Simulation summary

compound; symmetry; theory; result
Sc3HF2Br3I3; Cm; rVV10; bulk modulus K 34 GPa
rhombohedral LaYSeS; R3m, rhombohedral; r²SCAN; formation energy from the elements -2.27 eV/atom